r²SCAN gives monoclinic Cu3P2O8 [P21/c] a K0 of 127 GPa.